Benchmark for Ca2FeAlAsO3 (P4/nmm)

Band gap. Calculations give 0.00 eV with DFT-r2SCAN and 0.00 eV with DFT-HSE06. Experiment gives 0 eV (42622 type, a metal, no gap).